DFT results

Within r²SCAN+rVV10, a C atom (in C4H10N; bonded to N and 3 C) of the adsorbed product of the step SiH2(NHtBu)2 → SiH2(NHtBu)* + NHtBu* on bare TiN(100) (coverage 0.86 per nm²) (remark: the program warned about the relaxation's electronic state; the product may have lower forms) is found to have an interatomic distance between bonded C and N atoms of 1.46 Å, a minimum C–C bond length of 1.53 Å, a length of the longest carbon–carbon bond of 1.54 Å and a vertical position with respect to the top non-H surface atom prior to adsorption of 3.3 Å.
Within DFT-HSE06, C on B's site next to Si on B's site in h-BN (P63/mmc) (at the measured lattice, charge 0, C1 symmetry) is found to have a minimum C-N bond distance at the defect site of 1.321 Å.